orthorhombic LaNbO₄ [Cmc2₁]
functional: r²SCAN
ε_elec from r2SCAN: 5.01

rhombohedral Be₇SiN₆ [R3̄m]
functional: r²SCAN
ε_elec from r2SCAN: 4.38

orthorhombic RbKSi₆As₆ [Pmc2₁]
functional: r²SCAN
ε_elec from r2SCAN: 7.60

InGaAl2Sb4 [P-42m]
functional: r²SCAN
ε_elec from r2SCAN: 12.25

monoclinic W₂TeSeS₂ [Pm]
functional: r²SCAN
ε_elec from r2SCAN: 11.74

cubic GaAl₃Sb₄ [P4̄3m]
functional: r²SCAN
ε_elec from r2SCAN: 11.19

triclinic OsN₃F₂ [P1̄]
functional: r²SCAN
ε_elec from r2SCAN: 3.57

anatase-type ZrO₂
functional: r²SCAN
ε_elec from r2SCAN: 4.12
lab value: ZrO2 (phase not stated): electronic permittivity 4.8 (from refractive index squared)

PbSb2O6-type CaSb2O6 [P-31m]
functional: r²SCAN
ε_elec from r2SCAN: 3.36

monoclinic CsSbS₂ [C2/c]
functional: r²SCAN
ε_elec from r2SCAN: 4.51

triclinic TaNbO₂I₄ [P1]
functional: r²SCAN
ε_elec from r2SCAN: 6.56

orthorhombic MgAlRhO₄ [Imma]
functional: r²SCAN
ε_elec from r2SCAN: 4.30

wurtzite BeO [P6₃mc]
functional: r²SCAN
ε_elec from r2SCAN: 2.95
lab value: electronic permittivity 3 (optical dielectric constant)

perovskite CaSnO₃
functional: r²SCAN
ε_elec from r2SCAN: 3.94

Li5MgZnAs3 [Cm]
functional: r²SCAN
ε_elec from r2SCAN: 8.01

Mo3Sb4AsTe2 [I4/mmm]
functional: r²SCAN
ε_elec from r2SCAN: 23.13

orthorhombic CsRbInSb₂ [Pnma]
functional: r²SCAN
ε_elec from r2SCAN: 7.19

tetragonal GeSi₅ [I4̄m2]
functional: r²SCAN
ε_elec from r2SCAN: 12.07

rhombohedral LiBa₃CeMgCd₄As₇ [R3m]
functional: r²SCAN
ε_elec from r2SCAN: 12.31

MgBe3Se4 [I-42m]
functional: r²SCAN
ε_elec from r2SCAN: 5.25

monoclinic CaCo₂O₄ [P2₁/m]
functional: r²SCAN
ε_elec from r2SCAN: 5.76

rhombohedral KGeB₃ [R3̄m]
functional: r²SCAN
ε_elec from r2SCAN: 7.49

rhombohedral Co₃AlO₆ [R3̄]
functional: r²SCAN
ε_elec from r2SCAN: 8.28

AgMg2GaSe4 [I-42m]
functional: r²SCAN
ε_elec from r2SCAN: 5.54

trigonal CdSnTe₂ [P3m1]
functional: r²SCAN
ε_elec from r2SCAN: 12.92

tetragonal TaOBr₃ [P4₂/m]
functional: r²SCAN
ε_elec from r2SCAN: 3.52

trigonal AlSi₂C₂N [P3m1]
functional: r²SCAN
ε_elec from r2SCAN: 5.77

rutile SnO₂
functional: r²SCAN
ε_elec from r2SCAN: 4.12
lab value: electronic permittivity 4.1 (approximate value)

CoAl3O6 [R3]
functional: r²SCAN
ε_elec from r2SCAN: 4.14

orthorhombic ZnBe₂O₃ [Cmc2₁]
functional: r²SCAN
ε_elec from r2SCAN: 3.36

monoclinic Rb₂SnTe₄ [P2₁/m]
functional: r²SCAN
ε_elec from r2SCAN: 7.19

2H-MoSe2 [P63/mmc]
functional: r²SCAN
ε_elec from r2SCAN: 13.11
lab value: electronic permittivity 17.1 (2H, in the basal plane, infrared reflectivity)